First-principles data

trisilylamine adsorbed on fluorinated rutile SnO2(110), with 4.7 terminal F and 4.7 bridging F per nm², coverage 0.78 per nm², reacted: 1 of its Si on 2 F, rearranged, and in the adsorbate 1 Si-H bond opened and 1 N-H bond formed; RPBE-D3//r2SCAN+rVV10 (remark: not checked against measurements; electrons probably enter the slab's conduction band, so it's sensitive to the cell and method; depends on the slab's thickness; other products may be lower); reactive adsorption energy relative to the gas-phase molecule (negative = exothermic) -2.57 eV